Simulation summary

When orthorhombic Pb4 S3 Se1 (Pmmm) is calculated with HISS+SOC (remark: doubtful: the gap is so narrow that the bands may be inverted), the reciprocal of the direction-averaged inverse hole effective mass is 0.071 mₑ.
We ran DFT (r2SCAN) on wurtzite-derived Zn2PN3 (under uniaxial strain of -2% in the [100] direction) and found that its εs is 10.2.
When CaCu5-type SrPt5 is calculated with DFT-PBEsol, the D(E) averaged from about 0.2 eV below to about 0.2 eV above EF is 0.595 states/eV per atom, the free-carrier plasma energy averaged over all directions is 4.817 eV, the c-axis Drude plasma frequency is 5.516 eV, the ρ × λ (directional average) is 12.31 10⁻¹⁶ Ω m², the in-plane ρλ product is 15.17 10⁻¹⁶ Ω m² and the ρ × λ parallel to the c axis is 8.935 10⁻¹⁶ Ω m².
When tetragonal Al1 B1 Ga2 N4 (P-42m) (+0.75% [100]/[001] shear strain) is calculated with PBEsol on HSE06 bands + SOC, the electron mobility averaged over all directions at 300 K is 851.8 cm² V⁻¹ s⁻¹ and the directionally averaged hole mobility at 300 K is 84.12 cm² V⁻¹ s⁻¹.
We ran SCAN on rhombohedral Co1 Ni1 O2 (R-3m) and found that its D(E) averaged from about 0.2 eV below to about 0.2 eV above EF is 0.189 states/eV per atom and its Fermi-surface average of vF is 4.352 10⁵ m/s.
When tetragonal Ca1 Sb1 Y1 (P4/nmm) is calculated with DFT-PBEsol (remark: without LO-TO splitting), the top zone-centre optical mode is 187 1/cm.
We ran DFT (r2SCAN) on Cs5AuI4 (I4/mmm) and found that its calculated electronic band gap is 3.22 eV.
We ran SCAN on L10 MnPd (under uniaxial strain of -1.5% in the [110] direction) and found that its D(E) averaged from about 0.4 eV below to about 0.4 eV above EF is 0.421 states/eV per atom and its maximum site-projected spin moment is 4.175 μ_B. In experiments on unstrained MnPd (CuAuI type, P4/mmm), the ordered moment is 4.4 μB (for Mn, 298 K, neutron diffraction).
We ran PET-OMAD-S (machine-learned potential) on tetragonal Ga5 N1 P4 (I-4) and found that its single-crystal elastic constant C44 is 69.22 GPa, its Voigt-Reuss-Hill Poisson ratio ν_VRH is 0.260, its empirically estimated Vickers hardness is 8.006 GPa, its vL (polycrystal) is 6.022 km/s, its aggregate shear-wave velocity VS is 3.432 km/s and its elastic Debye temperature θD is 433.8 K.
We ran PET-OMat-S (machine-learned potential) on hexagonal Pt1 Rh1 Ta1 (P63/mmc) (remark: without LO-TO splitting) and found that its top zone-centre optical mode is 207 1/cm.
When monoclinic C1 Hf1 N1 Ti1 (P2/m) is calculated with DFT-PBEsol, the mean atomic volume is 10.7 Å^3/atom.
When WMoRuPt (Ama2) (on the lattice of NbMoRuPt) is calculated with DFT (r2SCAN), the average nearest-neighbor distance ⟨dNN⟩ is 2.554 angstrom and the W-site bond length averaged over the 14 nearest neighbours is 2.900 angstrom.
We ran DFT (r2SCAN) on HfCrN (P4/nmm) and found that its density is 11.45 g/cm³, its average nearest-neighbor distance ⟨dNN⟩ is 2.124 angstrom, its lattice constant a is 3.103 angstrom, its c is 7.367 angstrom and its Hf-site bond length averaged over the 5 nearest neighbours is 2.223 angstrom.
When orthorhombic Ag2 Al1 Ga1 O4 (Pmma) is calculated with r2SCAN+D3(BJ)-ATM, the calculated direct band gap is 1.581 eV.
When hexagonal Ga1 Hf4 In1 O2 (P-6m2) is calculated with hybrid DFT (HSE06), the D(E) averaged from about 0.2 eV below to about 0.2 eV above EF is 0.414 states/eV per atom.
When monoclinic Bi1 Cr1 O4 (C2/c) is calculated with DFT (LDA), the calculated electronic band gap is 0.00 eV.
We ran DFT (LDA) on monoclinic Sb1 Sc1 Se2 Te1 (Cm) and found that its reciprocal of the direction-averaged inverse hole effective mass is 0.371 mₑ.
We ran hybrid DFT (HSE06) on orthorhombic F1 I3 Li2 V1 (Immm) and found that its net magnetic moment μ is 0.43 μB/atom.
We ran DFT (r2SCAN) on tetragonal Al1 Ba1 Ga1 Te4 (P4/nbm) (remark: without LO-TO splitting) and found that its top zone-centre optical mode is 329 1/cm.
We ran DFT (r2SCAN) on triclinic Al2 Ga1 In5 O12 (P1) and found that its electron effective mass is 0.25 mₑ.
We ran MACE-MPA-0 (machine-learned potential) on tetragonal Eu1 I1 O4 Sb2 (P4/mmm) (remark: without LO-TO splitting) and found that its top zone-centre optical mode is 470 1/cm.
When Bi3SbS4Br4 (P1) (+1.2% biaxial strain in the (100) plane) is calculated with rVV10, the calculated electronic band gap is 1.06 eV.
We ran DFT-PBEsol on pseudobrookite-type dialuminium titanium pentaoxide (+1.5% equibiaxial strain in (100), other strain components zero) and found that its wavenumber of the lowest-lying optical phonon at the Brillouin zone centre (negative if imaginary) is 143.5 1/cm, its ε∞ (isotropic average) is 4.178 and its n_avg (long-wavelength limit, mean over directions) is 2.044. In experiments on unstrained Al2TiO5 (Cmcm), the refractive index is 2.06 (at 589 nm, greatest principal value).
When trigonal As2 F2 O6 Sn1 (P-3m1) is calculated with r2SCAN+D3(BJ) (remark: without LO-TO splitting), the top zone-centre optical mode is 1032 1/cm.